Calculated properties

compound; symmetry; method; result
TaSi; P213; DFT (r2SCAN); heat of formation -0.46 eV/atom
Sr4MnRe2O12; R-3m; r2SCAN+U; computed band gap E_g 0.77 eV